Q: What does r²SCAN on HSE06 geometries give for C on B's site next to Si on B's site in h-BN (P63/mmc) (at the measured lattice, charge +1, spin 1/2, about C1 symmetry, nucleus: B with 3 N at 1.41 to 1.51 Å, 2.62 Å from the atom with the most spin)?
A: The quadrupole coupling eQVzz/h of ¹¹B is 3.55 MHz and the net spin on the atom (in its Voronoi cell) is 0.004 electrons.